First-principles data

Crystal	Symmetry	Functional	Calculated E<sub>g</sub> [eV]
AgCuAl2Te4	I-4	r2SCANh	2.18